Simulation summary

Compound & Space group & System & Method & Remark & Result & experiment \\
\hline
Hf2RuPd & Fm-3m & - & r2SCAN-L & - & N(E) within ~0.2 eV of EF 0.718 states/eV per atom; average Fermi velocity 4.570 10⁵ m/s & - \\
FeNi2Ge & Fm-3m & - & PBEsol+DMFT & - & calculated VBM–CBM gap 0.00 eV & - \\
TiCu2Pt & P4mm & - & TM & - & N(E) within ~0.2 eV of EF 0.786 states/eV per atom; average Fermi velocity 3.191 10⁵ m/s & - \\
MgGa2SeS2Te & P1 & - & PBEsol+D3(BJ) & doubtful: it includes the strain energy of another functional's geometry & formation enthalpy -0.75 eV/atom & - \\
KLiSnS2 & C2/m & at 1 GPa & PET-MAD-S 1.6+D3(BJ) (machine-learned potential) & - & atomic volume 24.4 Å3/atom & - \\
Co3Ga2Ge & Cmmm & +2.4% shear strain between [100] and [001] & MACE-MPA-0 (machine-learned potential) & - & energy relative to the unstrained structure 1.852 meV per atom; shear stress 2.082 GPa & - \\
Ir2PdAl3 & P4/mmm & - & r2SCAN+SOC & - & calculated VBM–CBM gap 0.00 eV & - \\
CaYNO & P4/mmm & - & TPSS & - & formation enthalpy -2.39 eV/atom & - \\
V2CrW3Pt6 & C2/m & - & HISS & not the ground state & N(E) within ~0.4 eV of EF 0.363 states/eV per atom; near-EF spin polarization -3.63 %; maximum site-projected spin moment 3.560 μ_B & - \\
ZrFe2Ga & Fm-3m & - & DFT (PBEsol) & - & formation enthalpy -0.30 eV/atom & - \\
NaBeP & P-6m2 & - & DFT (r2SCAN) & - & atomic volume 17.3 Å3/atom & - \\
ordered Ga0.25Al0.75N & Amm2 & -1.5% (001) biaxial strain & DFT (PBEsol) & - & atomic volume 10.5 Å3/atom & - \\
CoMo & Pm-3m & - & HSE12s & not the ground state & net spin moment 1.22 μB per atom & - \\
MgSn4Se5 & C2/m & - & hybrid DFT (HSE06) & - & atomic volume 26.2 Å3/atom & - \\
MgScCu2Ag2 & Imm2 & - & PET-OMat-S (machine-learned potential) & - & atomic volume 17.1 Å3/atom & - \\
Ge3C & R-3m & - & hybrid DFT (HSE06) & doubtful: it includes the strain energy of another functional's geometry & formation enthalpy 0.59 eV/atom & - \\
RbAlO2 & I-42d & - & HSEsol & - & calculated VBM–CBM gap 5.66 eV & - \\
VS2 & P63mc & - & HSE06+D3(BJ) & doubtful & calculated VBM–CBM gap 0.32 eV & - \\
ordered Zn0.5Cd0.5N6 & P1 & - & PET-MAD-S 1.6 (machine-learned potential) & - & Debye temperature from elastic wave velocities 222.5 K & - \\
Ti3NiPd2Ge3 & Amm2 & - & r2SCAN-L & - & formation enthalpy -0.61 eV/atom & - \\
B2AsN & P-4m2 & - & DFT (r2SCAN) & without LO-TO splitting & maximum zone-center phonon frequency (no LO-TO splitting) 862 1/cm & - \\
RuRh2Pt & I-4m2 & under uniaxial strain of +0.5% in the [001] direction & mBEEF & - & N(E) within ~0.2 eV of EF 1.102 states/eV per atom; average Fermi velocity 4.730 10⁵ m/s; energy relative to the unstrained structure 0.258 meV per atom; tension-positive uniaxial stress 1.733 GPa & - \\
Ba2Co3IrAs4 & C222 & - & PBEsol+SOC & doubtful: it includes the strain energy of another functional's geometry & mixing enthalpy with respect to I4/mmm BaIr2As2 and I4/mmm BaCo2As2 4.051 meV per atom & - \\
ordered Cs0.25Rb0.75NaSe0.5Te0.5 & I4mm & - & PET-MAD-S 1.6 (machine-learned potential) & - & atomic volume 34.6 Å3/atom & - \\
InGa5P6 & P3m1 & - & DFT (r2SCAN) & - & atomic volume 21.1 Å3/atom & - \\
ordered Zr0.5Hf0.5N & P-6m2 & - & DFT (PBEsol) & - & N(E) within ~0.2 eV of EF 0.260 states/eV per atom; Hill shear modulus 165.0 GPa; Hill-averaged Young's modulus 412.6 GPa; elastic stiffness constant C11 529.5 GPa; elastic stiffness constant C12 153.3 GPa; elastic stiffness constant C13 136.7 GPa & - \\
ordered Hg0.8Mg0.2Se0.2Te0.8 & R3m & - & DFT (r2SCAN) & - & formation enthalpy -0.37 eV/atom & - \\
Ba2PbSrO4 & P4/mmm & - & SevenNet-l3i5 (machine-learned potential) & - & Debye temperature from elastic wave velocities 297.9 K & - \\
MnIn & P6/mmm & under uniaxial strain of +2% in the [11-20] direction & HSE12 & - & calculated VBM–CBM gap 0.00 eV & - \\
TaCo5 & Cmmm & - & MACE-MPA-0 (machine-learned potential) & - & Hill shear modulus 101.9 GPa; Hill-averaged Young's modulus 262.6 GPa; Hill-averaged Poisson ratio 0.289; longitudinal sound velocity vl (polycrystalline) 5.543 km/s; polycrystalline transverse sound velocity 3.020 km/s; Debye temperature from elastic wave velocities 440.7 K & - \\
ordered BeGeP1.5Sb0.5 & C2 & - & hybrid DFT (HSE06) & - & polycrystalline transverse sound velocity 3.896 km/s; Debye temperature from elastic wave velocities 478.9 K & - \\
beta-Cr2N & - & - & SCAN+rVV10 & - & formation enthalpy -0.24 eV/atom & formation enthalpy -114.7 kJ/mol, or -0.3963 eV/atom (298 K) \\